First-principles data

compound; system; theory; remark; core-level Si 2p3/2 binding energy (from the vacuum level of the adsorbate-free surface, calibrated to one measured line) [eV]; core-level Si 2p3/2 binding-energy shift (relative to the substrate's own line) [eV]
Si0.5Ge0.5(100)-(2×1):H with one H per dimer atom; "surface Si atom (bonded to Si and 2 Ge, and to O of the adsorbate; 0.1 Å below the adsorbate-free surface's top heavy atom) beside reacted hexafluoroacetylacetone (enol) (turned into C5H3F6O2 (with H from the slab, on Si)), coverage = 0.82/nm2"; HSE06 ΔSCF on r²SCAN+rVV10 geometries; "its lab check passed, but had no case like this; one random arrangement of the alloy; other products may be lower"; 104.99; 0.99